PBEsol predicts that cleavage through a sheet of Ta on Co sites in the (0001) plane of Co (P63/mmc) (4.78 Ta per nm² or 1 per 4 primitive cells of the plane, neutral cell, cut between atomic planes 1.98 Å apart) (remark: not checked against measurements) has a change in the rigid work of separation per Ta atom (from the pure crystal's) of 0.09 eV, a peak traction (in rigid separation) of 35.8 GPa and a relative change in the peak traction (from the pure crystal's) of -1.3 %.